Simulation summary

compound; space group; case; functional; computed band gap [eV]
CoNiSi4; R-3m, rhombohedral; +1% biaxial strain in the (0001) plane; PBEsol; 0.00